Simulation summary

Formula, Space group, Functional, Calculated lowest direct bandgap [eV]
Tl₂TeCl₄Br₂, #139, HSE06, 3.252